WMo3S4Se4 (Cm), neutral S vacancy (site 3 of 4), 24-atom cell, from the pure elements
functional: PBE+D3(BJ)
E_f: 3.44 eV

BiSn (Imm2), neutral bismuth monovacancy, +2.4% biaxial (100) strain, 32-atom supercell, Sn-rich conditions
functional: DFT-PBEsol
E_f: 0.77 eV

4H-SiC (P63mc), neutral C vacancy (site 1 of 2), 72-atom cell, Si-rich
functional: r2SCAN+rVV10
remark: doubtful: it includes the strain energy of another functional's geometry
E_f: 4.60 eV

reidite (ZrSiO4) (I41/a), neutral silicon-on-zirconium antisite defect, 24-atom cell, μi = μi(pure element)
functional: LAK
remark: doubtful: it includes the strain energy of another functional's geometry
E_f: 7.04 eV